First-principles data

| compound | symmetry | system | method | DOS within ~0.2 eV of E$_F$ [states/eV per atom] |
|---|---|---|---|---|
| monoclinic Ag$_2$In | Cm, no. 8 | biaxially strained by +2.4% in the (001) plane | DFT-LDA | 0.254 |